When RbBiF6 (No. 148) is calculated with DFT-r2SCAN, the formation energy is -2.4 eV per atom.
When PtSnTe (P213) is calculated with DFT-PBE, the formation energy is -0.5 eV per atom.
When NaB2CN (Pbcm) is calculated with DFT-r2SCAN, the formation energy is -0.7 eV per atom.
We ran DFT-PBE on CaLa2Ru2 (P-6m2) and found that its formation energy is 0.0 eV per atom.
When ZrNi2Be (Pnma) is calculated with DFT-r2SCAN, the formation energy is -0.5 eV per atom.
When LiCrGe2O6 (No. 146) is calculated with DFT-r2SCAN, the formation energy is -2.0 eV per atom.
We ran DFT-r2SCAN on LaF3 (No. 176) and found that its formation energy is -4.5 eV per atom. In the lab, LaF3 (hexagonal, P-3c1) shows a formation enthalpy of -1731.8 kJ/mol (298 K).
We ran DFT-r2SCAN on Ti2CO (No. 227) and found that its formation energy is -2.0 eV per atom.
When CuVBr3 (Cmcm) is calculated with r2SCAN+U+rVV10, the formation energy is -0.7 eV per atom.
We ran DFT-r2SCAN on thenardite-type Cd2SiO4 and found that its formation energy is -2.1 eV per atom.
We ran r2SCAN0 on LiMgCl3 (No. 12) and found that its formation energy is -2.1 eV per atom.
When Mn3ScCr2O9 (No. 185) is calculated with DFT-r2SCAN, the formation energy is -2.4 eV per atom.